Calculated properties

At the r²SCAN level, a self-localized hole in chalcopyrite Ga<sub>0.5</sub>Al<sub>0.5</sub>P (remark: no self-trapped carrier was found) shows a trapping energy of 0.00 eV.
At the r²SCAN level, a self-localized hole in TmAcWO<sub>6</sub> (thulium actinium tungsten oxide) (P312, no. 149) shows a trapping energy of 0.78 eV, a level above valence band of 2.27 eV, a distortion energy of 1.49 eV and a hopping barrier of 0.36 eV.
At the r²SCAN level, a small electron polaron in Zn<sub>3</sub>BeSe<sub>4</sub> (zinc beryllium selenide) (P-43m, no. 215) (remark: no self-trapped carrier was found) shows a trapping energy of 0.00 eV.
According to r2SCAN+rVV10, a self-trapped electron in GaS (R-3m) (remark: no self-trapped carrier was found) has a trapping energy of 0.00 eV.